Computed values

crystal  symmetry  theory  result
nickel tin carbide Ni$_3$SnC  No. 221  r²SCAN  volume 11 Å³/atom
thallium cobalt trichloride  No. 62  HSE06  theoretical least direct gap 3.43 eV; density 5.11 g/cm³